rock-salt AlN, uniaxial [110] strain of -2% by PBEsol (remark: doubtful) → CBM effective mass 0.40 m0